DFT results

* interfacial Mo at coincident W(001)/TiN(001), one solute atom per 0.80 nm², matched at 8:9 surface cells, rotated by 45°, TiN strained by -0.2% and -0.2%: RPBE (remark: not checked against measurements; an idealized interface, with no sites tried inside the TiN) minimum segregation energy over all sites, relative to a substitutional site in bulk W (negative if bound) -0.37 eV
* Cl at the Σ3 (111)[1$\bar{1}$0] symmetric tilt grain boundary of bcc W, substituting on the most compressed W site, one solute atom per 0.70 nm²: r²SCAN (remark: this method missed its lab check) energy change on moving the solute from a substitutional site in bulk W to the segregation site -2.07 eV